DFT results

We ran rev-vdW-DF2 on a 5-atom In cluster on bare β-Si3N4(0001) (lowest form found, unreacted with the surface) (remark: the same calculation in r2SCAN+rVV10 missed its lab check; a cluster fell apart in this method; the heaped form may be barely stable, or a saddle; the surface is metastable, as it has a lower form) and found that its cluster binding energy per atom vs. separated adatoms on the surface (positive = bound) is 0.24 eV, its single-atom removal energy, referenced to an isolated adatom on the surface is 0.50 eV, its average energy per atom needed to remove all atoms of the cluster from the surface to vacuum as free atoms is 3.13 eV and its splitting energy into 3-atom + 2-atom adsorbed clusters is 0.57 eV.
We ran RPBE on Fe_4 cluster on clean Si-Co-Si-trilayer-terminated CoSi2(111) (lowest form found, unreacted with the surface) (remark: the same calculation in r2SCAN+rVV10 missed its lab check; its magnetic state differs between methods; the flat form isn't level) and found that its cluster binding energy per atom vs. separated adatoms on the surface (positive = bound) is -0.52 eV, its single-atom removal energy, referenced to an isolated adatom on the surface is -0.36 eV, its E_form per atom (vs. bulk metal) is -0.04 eV, its average energy per atom needed to remove all atoms of the cluster from the surface to vacuum as free atoms is 4.31 eV and its splitting energy into 2-atom + 2-atom adsorbed clusters is 1.00 eV.
We ran DFT-PBEsol on a 3-atom Fe cluster on monolayer 1T-SnS2 (lowest form found, including any reaction with the surface) (remark: the same calculation in r2SCAN+rVV10 missed its lab check; an atom lies within the surface; it reacts with the surface, and a lower structure may well be missing) and found that its cluster binding energy per atom vs. separated adatoms on the surface (positive = bound) is 0.52 eV, its E_form per atom (vs. bulk metal) is 0.45 eV and its average energy per atom needed to remove all atoms of the cluster from the surface to vacuum as free atoms is 5.21 eV.
We ran DFT-PBEsol on a cluster of 5 palladium atoms on hydroxylated monoclinic HfO2(-111) with 2.3 terminal OH per nm² and 2.3 bridging OH per nm² (lowest form found, unreacted with the surface) (remark: the same calculation in r2SCAN+rVV10 missed its lab check; a cluster reacted with the surface in this method) and found that its cluster binding energy per atom vs. separated adatoms on the surface (positive = bound) is 0.18 eV, its E_form per atom (vs. bulk metal) is 1.59 eV, its average energy per atom needed to remove all atoms of the cluster from the surface to vacuum as free atoms is 2.86 eV and its splitting energy into 3-atom + 2-atom adsorbed clusters is 1.90 eV.
When Mn5 cluster on Cu(100) (lowest form found, unreacted with the surface) is calculated with DFT-PBEsol (remark: the same calculation in r2SCAN+rVV10 missed its lab check), the cluster binding energy per atom vs. separated adatoms on the surface (positive = bound) is 0.46 eV, the single-atom removal energy, referenced to an isolated adatom on the surface is 0.54 eV, the average energy per atom needed to remove all atoms of the cluster from the surface to vacuum as free atoms is 3.50 eV and the splitting energy into 3-atom + 2-atom adsorbed clusters is 0.91 eV.
When Zn_6/SiO2(101) (α-cristobalite, 2.4 OSiMe3 nm⁻², 2.4 OH nm⁻²) (lowest form found, unreacted with the surface) is calculated with DFT-PBEsol (remark: the same calculation in r2SCAN+rVV10 missed its lab check; an atom lies within the surface; may include a change of the surface itself; includes the cost of raising sunken adatoms to the surface), the cluster binding energy per atom vs. separated adatoms on the surface (positive = bound) is 0.36 eV and the single-atom removal energy, referenced to an isolated adatom on the surface is 0.39 eV.
We ran DFT-PBEsol on Ta_2 on W(110)-(2×1)-O (0.5 ML, threefold hollow sites) (lowest form found, including any reaction with the surface) (remark: the same calculation in r2SCAN+rVV10 missed its lab check; it reacts with the surface, and a lower structure may well be missing) and found that its cluster binding energy per atom vs. separated adatoms on the surface (positive = bound) is 0.97 eV, its E_form per atom (vs. bulk metal) is 0.31 eV and its average energy per atom needed to remove all atoms of the cluster from the surface to vacuum as free atoms is 8.62 eV.
When Fe_2/TiC(100) (clean surface) (lowest form found, unreacted with the surface) is calculated with RPBE (remark: the same calculation in r2SCAN+rVV10 missed its lab check), the cluster binding energy per atom vs. separated adatoms on the surface (positive = bound) is 0.25 eV, the single-atom removal energy, referenced to an isolated adatom on the surface is 0.50 eV, the E_form per atom (vs. bulk metal) is 1.42 eV and the average energy per atom needed to remove all atoms of the cluster from the surface to vacuum as free atoms is 2.85 eV.